1. orthorhombic Ge1 O4 Ti1 (Cmmm): DFT (r2SCAN) theoretical density 5.17 g/cc, signed distance to the hull of all other phases (positive above) 15 meV per atom, cohesive energy (E$_{coh}$) 5.88 eV/atom
2. orthorhombic Lu2 Pt1 S4 (Cmmm): DFT (r2SCAN) E$_{form}$ -1.7 eV/atom